Computed values

- ScYAlN3 [Imm2]: PBEsol (remark: doubtful) average electron effective mass 0.28 m0
- HfNbAlC [P-6m2, hexagonal], P-6m2 order with 33% unlike pairs: PBE E_form -0.7 eV per atom
- ordered Ga0.5Al0.5As0.5Sb0.5 [P3m1, trigonal], +0.8% biaxial strain in the (0001) plane: PBE lowest zone-center optical phonon frequency (negative if imaginary) 50.69 cm^-1
- alpha-WO3 [P4/nmm, tetragonal]: HSE06@PBE calculated band gap E_g 2.2 eV; vs expt.: WO3 (phase not stated): band gap = 2.8 eV (orthorhombic)
- Zr3CN2 [P-3m1, trigonal]: PBE (ρλ)_c 9.091 10⁻¹⁶ Ω m²
- Mg3SeTe2 [Imm2, orthorhombic], -1.5% uniaxial strain along [100]: PBEsol ε(0) 8
- Al2SiO5 [Pnnm, orthorhombic], -2.25% biaxial strain in the (001) plane: mBJ direction-averaged hole mass m_h (harmonic mean) 3.863 m0
- Sr2LaRuO6 [R-3, rhombohedral]: PW91 (remark: not the ground state) average volume per atom 15 A^3/atom